First-principles data

At the r2SCAN with HSE06 band edges level, a N dopant on a Se site in scandium selenide Sc$_2$Se$_3$ (space group No. 70) (at (0.37, 0.12, 0.12), Wyckoff 16e, for the growth condition that minimizes the defect's E$_f$) shows a formation energy with the Fermi level at midgap of 1.47 eV. According to r2SCAN with HSE06 band edges, a N dopant on a P site in Ge$_3$Na$_2$P$_3$ (space group No. 12) (4i site at (0.44, 0, 0.13), under the growth conditions most favorable for the defect) has a formation energy with the Fermi level at midgap of 1.47 eV. According to r2SCAN with HSE06 band edges, an Al dopant on a B site in c-BP (growth conditions giving the lowest defect formation energy) has a formation energy with the Fermi level at midgap of 2.59 eV. According to r2SCAN+rVV10 with HSE06 band edges, a vacant Hg site in mercury beryllium selenide Hg$_4$BeSe$_5$ (space group No. 82) (growth conditions giving the lowest defect formation energy) (remark: further charges may be stable) has a formation energy with the Fermi level at midgap of 1.29 eV. According to r2SCAN with HSE06 band edges, a vacant Au site in barium silver gold oxide Ba$_4$AgAuO$_6$ (space group No. 63) (growth conditions giving the lowest defect formation energy) has a formation energy with the Fermi level at midgap of 1.91 eV. According to r2SCAN with HSE06 band edges, an Al dopant on a B site in w-BN (space group No. 186) (growth conditions giving the lowest defect formation energy) has a formation energy with the Fermi level at midgap of 2.87 eV. According to r2SCAN with HSE06 band edges, a vacant Mg site in ordered Mg$_{0.8}$Zn$_{0.2}$O (space group No. 12) (4i site at (0.2, 0, 0.8), under the growth conditions most favorable for the defect) has a formation energy with the Fermi level at midgap of 0.87 eV. At the r2SCAN+rVV10 with HSE06 band edges level, a S-on-Se antisite in Bi$_2$SSe$_2$ (space group No. 62) (4c site (0.22, 0.25, 0.3), most favorable growth conditions for this defect) (remark: further charges may be stable) shows a formation energy with the Fermi level at midgap of 0.03 eV. According to r2SCAN with HSE06 band edges, Zn on Li's site in LiH (space group Fm-3m) (in the growth that favours it most) (remark: further charges may be stable) has a formation energy with the Fermi level at midgap of 1.00 eV. According to r2SCAN with HSE06 band edges, a Zr-on-Ti antisite in lead zirconium titanium oxide Pb$_3$ZrTi$_2$O$_9$ (space group No. 8) (Wyck. 2a, frac. coords. 0.31 0 0.82, most defect-favoring growth limit) has a formation energy with the Fermi level at midgap of 0.17 eV. At the r2SCAN+rVV10 with HSE06 band edges level, S on As's site in As2SeS2 (space group P21/c) (site 4e at 0.05 0.13 0.28, in the growth that favours it most) (remark: further charges may be stable) shows a formation energy with the Fermi level at midgap of 1.00 eV. According to r2SCAN with HSE06 band edges, a vacant Bi site in pucherite (BiO$_4$V) (growth conditions giving the lowest defect formation energy) (remark: further charges may be stable) has a formation energy with the Fermi level at midgap of 2.05 eV.